{"compound": "BaCa2MgTe4", "space_group": "Cmcm", "method": "r²SCAN+rVV10 shifted to the HSE06 gap", "calculated onset above band gap [eV]": 0.77, "onset of direct absorption at 10 per μm [eV]": 3.61, "direct absorption at 589 nm [per μm]": 0.00, "efficiency of an ideal solar cell 0.5 μm thick by direct absorption [%]": 7.2}